Simulation summary

| Crystal | Case | Method | Remark | C_Q (e²qQ/h) of ¹⁷O [MHz] | Electric field gradient asymmetry parameter |
|---|---|---|---|---|---|
| amorphous In-Ga-Zn oxide (In:Ga:Zn = 2:1:3) | O atom (bonded to 1 In, 1 Ga and 2 Zn; 2.75 Å from the defect) at an O vacancy (charge +2; the missing O was bonded to 2 In and 1 Zn; nearest metals In at 2.3 Å, In at 2.5 Å, Zn at 2.8 Å, Ga at 2.9 Å and Ga at 3.0 Å) | r²SCAN | such values missed their lab check; a learned potential made the glass | -4.33 | 0.85 |
| amorphous In-Zn oxide (In:Zn = 1:3) | O atom (bonded to 4 Zn; 3.05 Å from the defect) at an O vacancy (charge 0; the missing O was bonded to 1 In and 3 Zn; nearest metals Zn at 1.5 Å, Zn at 1.5 Å, In at 2.1 Å, Zn at 2.5 Å and Zn at 3.0 Å) | r²SCAN | such values missed their lab check; a learned potential made the glass; it may ionize in a larger cell | -2.33 | 0.58 |
| amorphous form of In₂O₃ | O atom (bonded to 4 In; 3.40 Å from the defect) at an O vacancy holding one H (charge +1; as H on metal; the missing O was bonded to 4 In; nearest metals In at 2.3 Å, In at 2.4 Å, In at 2.5 Å, In at 2.5 Å and In at 3.0 Å) | r²SCAN | such values missed their lab check; a learned potential made the glass | -1.21 | 0.15 |
| a-In–Ga–Zn–O with cation ratio In:Ga:Zn = 3:2:1 | O atom (bonded to 1 In, 1 Ga and 1 Zn; 2.78 Å from the defect) at interstitial H (charge -1; as H on metal; nearest metals Zn at 1.7 Å, In at 1.8 Å, In at 2.6 Å, In at 3.3 Å and Ga at 3.7 Å) | r²SCAN | such values missed their lab check; a learned potential made the glass; usually not the lowest form at this charge | 4.42 | 0.88 |